With r2SCAN, we obtain for ordered ZnSn0.5Si0.5N2 (I-4, tetragonal) a lattice parameter along the a axis of 4.589 Å, a lattice parameter c of 8.936 Å, a D_calc of 5.888 g/cc and an average nearest-neighbor distance of 1.867 Å. Calculations on Al3PSb2 (I-4m2, tetragonal) (-4.5% biaxial strain parallel to (001)) with HSE06 yield a theoretical Eg (direct) of 1.366 eV. Calculations on ordered Ga0.8Al0.2As0.6Sb0.4 (R3m, rhombohedral) (+2.4% biaxial strain parallel to (10-10)) with HISS yield a theoretical bandgap energy of 0.42 eV. Calculations on Na2HgSiS2Se2 (Fmm2, orthorhombic) with LDA yield a volume per atom of 25.0 Å^3/atom. With r2SCAN, we obtain for beta-TiCu3 (uniaxial [010] strain of -3%) a D(E) averaged from about 0.2 eV below to about 0.2 eV above EF of 0.627 states/eV per atom, a total energy per atom referenced to zero strain of 5.372 meV per atom and an axial stress under uniaxial loading (tensile positive) of -4.743 GPa. With WC, we obtain for Li2SnGeSe2S2 (Cm) (remark: doubtful: it includes the strain energy of another functional's geometry) a mixing energy relative to Li2SnGeS4 and Li2SnGeSe4 in the Cm structure of -2.859 meV per atom. Calculations on Ga2Te3 (I4_1md, tetragonal) (+0.75% biaxial strain parallel to (001)) with PET-MAD-S 1.6 (machine-learned potential) yield a volume per atom of 35.8 Å^3/atom. With r2SCAN+D3(BJ), we obtain for Ag2SrSnCl6 (R3, rhombohedral) a static k value of 12.3. Calculations on InAl2N3 (P3m1, trigonal) (uniaxial [0001] strain of -2%) with DD-PBE0 yield a theoretical Eg (direct) of 2.643 eV. Calculations on MgAu2ZnIn (P3m1) with r2SCAN yield a D(E) averaged from about 0.2 eV below to about 0.2 eV above EF of 0.244 states/eV per atom. Calculations on ordered Ta0.25Nb0.75PO (Cm, monoclinic) with HSE06 yield a heat of formation of -1.21 eV/atom. With r2SCAN-L, we obtain for ordered Rb0.5K1.5NaAs (P3m1, trigonal) a volume per atom of 33.2 Å^3/atom.